clean TiN(100), reaction phenol → C6H5O* + H* (by C-H scission, with the H going to the surface's N), in-plane cell area 1.16 nm² | r2SCAN+rVV10 | q_Bader of the reacting Ti atom at the transition state: 1.87 e | q_Bader of the reacting N atom at the transition state: -1.73 e | q_Bader of the reacting C atom at the transition state: -0.31 e | q_Bader of the reacting H atom at the transition state: 0.35 e